DFT results

## an α-In2Se3-type monolayer of Ga2SSe2 (Se-Ga-S-Ga-Se from the bottom), relaxed from a polar start, fourfold metal below and sixfold above
HSE06 on r2SCAN+rVV10 geometries results
remark: not checked against measurements
valence band maximum relative to the vacuum above (at Γ): -6.834 eV
conduction band minimum relative to the vacuum above (at M): -4.590 eV